Simulation summary

| Crystal | Symmetry | System | Method | Remark | Surface energy σ [J m-2] | experimental value |
|---|---|---|---|---|---|---|
| scotlandite (PbSO3) | - | (010) facet, slab thickness = 8.0 Å | MACE-MPA-0 (machine-learned potential) | - | 0.26 | - |
| HfN | P63/mmc | (10-10) surface, 8.1 Å film | PBEsol | - | 2.40 | - |
| monoclinic Ga2O3 | - | (100) facet, slab thickness = 6.0 Å | CHGNet 0.3.0 (machine-learned potential) | - | 0.23 | - |
| Cd2SnO4 | Pbam | (010) surface, 14.9 Å film | PBEsol | - | 0.96 | - |
| Co3 Cu1 | Pm-3m | (111) facet, slab thickness = 8.2 Å | PBEsol | doubtful: it includes the strain energy of another functional's geometry | 2.17 | - |
| GaAlN2 | P3m1 | (11-20) surface, 6.3 Å film | revPBE | doubtful: it includes the strain energy of another functional's geometry | 1.94 | - |
| In2GaAsSb2 | P3m1 | (11-20) surface, 6.6 Å film | PET-OMat-S (machine-learned potential) | - | 0.40 | - |
| L11 NiCu | - | (10-10) facet, slab thickness = 5.7 Å | PBEsol | - | 2.35 | - |
| In1 N1 | - | (11-20) facet, slab thickness = 3.5 Å | SevenNet-0 (machine-learned potential) | - | 1.00 | - |
| δ-CsPbI3 | - | (010) facet, slab thickness = 4.8 Å | revPBE | doubtful: it includes the strain energy of another functional's geometry | 0.04 | - |
| α-quartz GeO2 | - | (0001) facet, slab thickness = 7.7 Å | PBE | - | 0.78 | - |
| PtNiSi2 | Pmn21 | (100) surface, 10.5 Å film | MACE-MPA-0 (machine-learned potential) | - | 1.63 | - |
| C1 N1 Nb2 | P3m1 | (11-20) facet, slab thickness = 4.9 Å | r²SCAN | doubtful: it includes the strain energy of another functional's geometry | 1.46 | - |
| ordered Mg0.5Hg0.5S | R3m | (11-20) facet, slab thickness = 4.1 Å | PBE | - | 0.24 | - |
| Li1 Pd2 Sb1 | Fm-3m | (110) facet, slab thickness = 4.5 Å | MACE-MPA-0 (machine-learned potential) | - | 0.68 | - |
| O4 Si1 Ti1 | Pmn2_1 | (100) facet, slab thickness = 8.4 Å | r²SCAN | doubtful: it includes the strain energy of another functional's geometry | 1.56 | - |
| ε-Ti2N | P42/mnm | (100) surface, 7.4 Å film | PET-MAD-S 1.6 (machine-learned potential) | - | 2.91 | - |
| bcc Ta | - | (111) facet, slab thickness = 22.0 Å | PBE | - | 2.74 | Ta (bcc, Im-3m): mean surface energy 2.9 J/m² (best value, extrapolated to 0 K) |
| Mo1 N2 Ti1 | P-6m2 | (11-20) facet, slab thickness = 5.7 Å | LDA | doubtful: it includes the strain energy of another functional's geometry | 3.29 | - |
| MgZn | C2/m | (001) surface, 13.8 Å film | PBE | - | 0.73 | - |
| N3 Ti2 Zr1 | P-3m1 | (10-10) facet, slab thickness = 10.6 Å | PBEsol | - | 2.89 | - |
| As1 Ga1 In1 P1 | Pm | (010) facet, slab thickness = 18.3 Å | PBEsol | - | 0.63 | - |
| Ge1 Hf1 Si3 Ti1 | C2 | (100) facet, slab thickness = 8.6 Å | RPBE | doubtful: it includes the strain energy of another functional's geometry | 1.44 | - |
| ordered CuIn0.5Al1.5 | Fmm2 | (110) facet, slab thickness = 8.6 Å | PBE+rVV10L | doubtful: it includes the strain energy of another functional's geometry | 1.05 | - |